{"compound": "orthorhombic YRhC2", "space_group": "Amm2, no. 38", "system": "under uniaxial strain of +2% in the [010] direction", "method": "r2SCAN+D3(BJ)-ATM+SOC", "density of states within about 0.2 eV of the Fermi energy [states/eV per atom]": 0.185, "average band velocity magnitude at E_F [10⁵ m/s]": 3.700, "strain energy E_s [meV per atom]": 3.526, "uniaxial normal stress (compression negative) [GPa]": 4.283}
{"compound": "rhombohedral tantalum disulfide", "space_group": "R-3m, no. 166", "system": "[11-20], [1-100] shear strain component = +2.25%", "method": "rev-vdW-DF2", "density of states within about 0.2 eV of the Fermi energy [states/eV per atom]": 0.504, "average band velocity magnitude at E_F [10⁵ m/s]": 5.255, "strain energy E_s [meV per atom]": 2.035, "shearing stress [GPa]": 1.492}
{"compound": "tetragonal Sc2LaNi", "space_group": "P4mm, no. 99", "method": "HISS", "density of states within about 0.2 eV of the Fermi energy [states/eV per atom]": 1.000, "average band velocity magnitude at E_F [10⁵ m/s]": 2.528}
{"compound": "BiCu2Sn4", "space_group": "R-3m", "method": "HSE06 hybrid DFT", "remark": "doubtful", "density of states within about 0.2 eV of the Fermi energy [states/eV per atom]": 0.357}
{"compound": "MgSnZn3O5", "space_group": "Imm2", "method": "GGA-PBEsol", "density of states within about 0.2 eV of the Fermi energy [states/eV per atom]": 0.039}
{"compound": "orthorhombic VRh", "space_group": "Cmmm, no. 65", "method": "GGA-PBEsol", "density of states within about 0.2 eV of the Fermi energy [states/eV per atom]": 0.813, "average band velocity magnitude at E_F [10⁵ m/s]": 2.740}
{"compound": "orthorhombic Sr2MnO3", "space_group": "Immm, no. 71", "method": "optPBE-vdW", "density of states within about 0.2 eV of the Fermi energy [states/eV per atom]": 0.166, "spin polarisation near the Fermi level [%]": -18.45, "largest on-site spin moment [μ_B]": 3.212}
{"compound": "CaAg5", "space_group": "F-43m", "method": "r2SCAN meta-GGA", "density of states within about 0.2 eV of the Fermi energy [states/eV per atom]": 0.415, "direction-averaged ω_p [eV]": 5.904, "⟨ρλ⟩ (orientational average) [10⁻¹⁶ Ω m²]": 12.77}
{"compound": "Ir3InAl2", "space_group": "P4/mmm", "method": "LDA (VWN)", "density of states within about 0.2 eV of the Fermi energy [states/eV per atom]": 0.289}
{"compound": "trigonal Rh2Al3", "space_group": "P-3m1, no. 164", "system": "lattice fixed to that of Pt2Al3", "method": "GGA-PBEsol", "density of states within about 0.2 eV of the Fermi energy [states/eV per atom]": 0.592}
{"compound": "rhombohedral Hf2GaN", "space_group": "R3m, no. 160", "system": "under an applied pressure of 7.5 GPa", "method": "r2SCAN meta-GGA", "density of states within about 0.2 eV of the Fermi energy [states/eV per atom]": 0.314, "average band velocity magnitude at E_F [10⁵ m/s]": 5.643, "direction-averaged ω_p [eV]": 4.479, "bare in-plane plasma frequency ω_p,ab [eV]": 4.917, "unscreened plasma frequency along c [eV]": 3.442, "⟨ρλ⟩ (orientational average) [10⁻¹⁶ Ω m²]": 15.42}
{"compound": "orthorhombic Ti2MoSi6", "space_group": "C222, no. 21", "method": "r2SCAN meta-GGA", "density of states within about 0.2 eV of the Fermi energy [states/eV per atom]": 0.272}
{"compound": "alpha-Ti", "space_group": "P63/mmc", "system": "+1.5% biaxial strain in the (10-10) plane, other dimensions held", "method": "HSE03", "density of states within about 0.2 eV of the Fermi energy [states/eV per atom]": 0.670, "average band velocity magnitude at E_F [10⁵ m/s]": 3.716}
{"compound": "MoSiSb", "space_group": "P4/nmm", "method": "r2SCAN meta-GGA", "density of states within about 0.2 eV of the Fermi energy [states/eV per atom]": 0.609, "direction-averaged ω_p [eV]": 3.640, "bare in-plane plasma frequency ω_p,ab [eV]": 4.015, "unscreened plasma frequency along c [eV]": 2.741, "⟨ρλ⟩ (orientational average) [10⁻¹⁶ Ω m²]": 14.96, "ρλ figure of merit for basal-plane transport [10⁻¹⁶ Ω m²]": 12.46}
{"compound": "L21 VNi2Al", "method": "HISS", "density of states within about 0.2 eV of the Fermi energy [states/eV per atom]": 0.431, "average band velocity magnitude at E_F [10⁵ m/s]": 4.682}
{"compound": "SrSc2In3", "space_group": "P4/mmm", "system": "on the lattice of CaSc2In3", "method": "TM", "density of states within about 0.2 eV of the Fermi energy [states/eV per atom]": 0.677}
{"compound": "Cd3S2Se", "space_group": "Immm", "method": "WC", "density of states within about 0.2 eV of the Fermi energy [states/eV per atom]": 0.175}
{"compound": "rhombohedral Ba2Mg3Ge", "space_group": "R-3m, no. 166", "method": "GGA-PBEsol", "density of states within about 0.2 eV of the Fermi energy [states/eV per atom]": 0.694}
{"compound": "tetragonal BaCd2AuZn", "space_group": "I4mm, no. 107", "method": "r2SCAN meta-GGA", "density of states within about 0.2 eV of the Fermi energy [states/eV per atom]": 0.599, "direction-averaged ω_p [eV]": 5.108, "bare in-plane plasma frequency ω_p,ab [eV]": 5.219, "unscreened plasma frequency along c [eV]": 4.877, "⟨ρλ⟩ (orientational average) [10⁻¹⁶ Ω m²]": 12.98, "ρλ figure of merit for basal-plane transport [10⁻¹⁶ Ω m²]": 11.81}
{"compound": "orthorhombic HfNb2TaC4", "space_group": "Pmmm, no. 47", "system": "lattice fixed to that of TiNb2TaC4", "method": "r2SCAN-L", "density of states within about 0.2 eV of the Fermi energy [states/eV per atom]": 0.341}
{"compound": "cubic ZrCuPdAl", "space_group": "F-43m, no. 216", "system": "lattice fixed to that of ZrIrPdAl", "method": "r2SCAN+D3(BJ)-ATM", "density of states within about 0.2 eV of the Fermi energy [states/eV per atom]": 0.385, "average band velocity magnitude at E_F [10⁵ m/s]": 4.699, "direction-averaged ω_p [eV]": 3.837, "⟨ρλ⟩ (orientational average) [10⁻¹⁶ Ω m²]": 17.17}
{"compound": "orthorhombic TiRu2RhAl2", "space_group": "Cmmm, no. 65", "system": "under uniaxial strain of +2.4% in the [010] direction", "method": "DFT-LDA", "density of states within about 0.2 eV of the Fermi energy [states/eV per atom]": 0.416}
{"compound": "cubic HfFe5", "space_group": "F-43m, no. 216", "system": "under an applied pressure of 5 GPa", "method": "DFT-LDA", "density of states within about 0.2 eV of the Fermi energy [states/eV per atom]": 1.330, "spin polarisation near the Fermi level [%]": -33.49, "largest on-site spin moment [μ_B]": 2.527}
{"compound": "Mn3Pt2", "space_group": "P4/mmm", "system": "on the lattice of Mn3Ni2", "method": "GGA-PBEsol", "density of states within about 0.2 eV of the Fermi energy [states/eV per atom]": 1.265, "spin polarisation near the Fermi level [%]": 17.75, "largest on-site spin moment [μ_B]": 3.096}